Calculated properties

According to r²SCAN+D3(BJ), a 2D slab of monoclinic HfS<sub>2</sub>Se<sub>2</sub>Zr (space group C2/m) (3-layer-thick film) has a cleavage energy of 0.35 J/m2.
At the PET-MAD-S 1.6 (machine-learned potential) level, the (100) surface of CsAsF4 (space group C2) (11.4 Å film) shows a surface energy of 0.11 J/m2.
At the PBEsol+SOC level, a (10-10) film of BaSr (about 11 Å thick, with Ca for the outermost Ba) shows a density of states within about 0.2 eV of the Fermi level of 1.527 states/eV per atom.
According to DFT-PBEsol, Pd substituting for Mn in L12 MnNi3 (space group Pm-3m) (1 in 8) has a substitution energy of 0.92 eV.
According to MGGAC, tetragonal Hf<sub>2</sub>MoPd (space group P4/mmm) has a density of states within about 0.4 eV of the Fermi level of 0.641 states/eV per atom.
At the vdW-DF3-opt1 level, the neutral N vacancy (site 1 of 3) in trigonal C<sub>3</sub>HfN<sub>3</sub>Nb<sub>5</sub> (space group P3m1) (cell size N<sub>atoms</sub> = 48) shows a density of states within about 0.4 eV of the Fermi level of 0.401 states/eV per atom.
At the r²SCAN+SOC level, substitutional Mo on the Nb site (next to 9 Nb and 5 Ta) in monoclinic Nb<sub>5</sub>Ta<sub>2</sub> (space group C2/m) (substituted fraction x = 1/20) shows a density of states within about 0.4 eV of the Fermi level of 1.267 states/eV per atom.
According to DFT-HSE06, the neutral S vacancy (site 7 of 7) in monoclinic Pb<sub>4</sub>S<sub>7</sub>SeSn<sub>4</sub> (space group Pm) (relative to the pure elements, supercell of 32 atoms) (remark: doubtful: it includes the strain energy of another functional's geometry) has a defect formation energy of 1.87 eV.
According to DFT-PBEsol, Mg2Cd2S3Se (space group Cmmm) has a density of states within about 0.4 eV of the Fermi level of 0.117 states/eV per atom.
At the HISS level, the (1 0 0) face of Co1 Na2 O4 Sr1 (space group No. 82) (thickness t = 5.7 Å) shows an ionization energy of 6.68 eV.
According to DFT-HSE06, a neutral H interstitial in Zr2S3 (space group R-3) (40-atom cell) has a density of states within about 0.4 eV of the Fermi level of 0.311 states/eV per atom.
At the DFT-HSE06 level, the (110) facet of tetragonal FeNbRu<sub>2</sub> (space group P4/mmm) (6.6 Å slab) shows a net moment of 1.14 μB/atom.
According to r²SCAN+rVV10, the (11-20) facet of rhombohedral CoF<sub>6</sub>Rh (space group R-3) (7.4 Å slab) has an electron affinity of 7.53 eV.
At the DFT-PBEsol level, substitutional Zn on the Al site (next to 6 Al, 6 Fe and 2 Mn) in orthorhombic Al<sub>6</sub>Fe<sub>5</sub>Mn (space group Cmmm) (substituted fraction x = 1/18) shows a lattice constant a of 4.030 Å, a lattice constant b of 12.13 Å, a lattice constant c of 5.740 Å, a mean distance from the doped site to its 14 nearest neighbours of 2.642 Å and a change in volume per atom of 0.072 %.
At the DFT-PBEsol level, tetragonal Ag<sub>3</sub>BiSe<sub>4</sub> (space group I-42m) shows a density of states within about 0.4 eV of the Fermi level of 0.577 states/eV per atom.
At the rev-vdW-DF2 level, neutral interstitial C in orthorhombic B<sub>5</sub>Ir<sub>3</sub>Mo<sub>2</sub> (space group Imm2) (cell size N<sub>atoms</sub> = 50) shows a density of states within about 0.4 eV of the Fermi level of 0.406 states/eV per atom.